Computed values

compound & symmetry & functional & average distance from the P site to its 4 nearest neighbors [Å] \\
\hline
Al2Ga3P2Sb3 & Cm & PBEsol & 2.403 \\